{"compound": "MgFeC2O6", "space_group": "R-3", "system": "Cd substituting for Fe, 1 in 4", "method": "HSE12", "total spin magnetic moment of the cell [Bohr magnetons]": 12, "largest local magnetic moment (spin contribution) [Bohr magnetons]": 3.672}
{"compound": "TiGeO4", "space_group": "Pmmm", "system": "oxygen-site nitrogen (next to 3 Ge), 3.12% N substitution", "method": "r²SCAN+D3(BJ)", "total spin magnetic moment of the cell [Bohr magnetons]": 1, "largest local magnetic moment (spin contribution) [Bohr magnetons]": 0.745}
{"compound": "Li5NBr2", "space_group": "Immm", "system": "bromine-site tellurium, 1/8 substitution", "method": "TASK", "total spin magnetic moment of the cell [Bohr magnetons]": 1.001, "largest local magnetic moment (spin contribution) [Bohr magnetons]": 0.236}
{"compound": "InGa6P5As2", "space_group": "R3m", "system": "neutral P vacancy (site 1 of 5), 42-atom cell", "method": "BEEF-vdW", "remark": "doubtful", "total spin magnetic moment of the cell [Bohr magnetons]": 0.375, "largest local magnetic moment (spin contribution) [Bohr magnetons]": 0.042}